Within r²SCAN, a (10-10)-oriented surface of La7Pt3 (#186) (top layer La, then 2 La) is found to have a surface formation energy of 0.85 J/m2.
A (100)-oriented surface of Tutton salt Rb2Ni(SeO4)2·6H2O (top layer O, then O and RbH3) was studied in r²SCAN+U, where its surface formation energy equals 0.29 J/m2.
A (001)-oriented surface of LiNb13O33 (#12) (top layer a half-occupied layer of LiO2, then Nb) was studied in r²SCAN, where its surface formation energy equals 0.93 J/m2.
The (111) surface of SmRu2B2 (Fddd) (ending in Sm over B) was studied in r²SCAN, where its surface formation energy equals 1.85 J/m2.